Computed values

crystal; symmetry; functional; remark; result
rhombohedral MnTiO3(0001) covered by L12 VRh3(111); -; r²SCAN+rVV10; -; "shortest distance across 1.96 Å; interface dipole 2.40 eV"
orthorhombic Ca2Si(001) covered by hexagonal C(0001); -; r²SCAN+rVV10; -; "shortest distance across 2.77 Å; interface dipole 1.32 eV"
barium copper sulfur fluoride (BaCuSF); #129; r²SCAN+rVV10; -; formation energy -2.31 eV/atom
InAs0.9375Sb0.0625/In0.625Ga0.375As on InAs0.9375Sb0.0625(110); -; HSE06 + spin-orbit coupling; a layer has next to no gap; "electron barrier from the first layer into the second -0.118 eV; hole barrier from the first layer into the second -0.0437 eV; calculated first layer's gap 0.207 eV; calculated second layer's gap 0.0451 eV"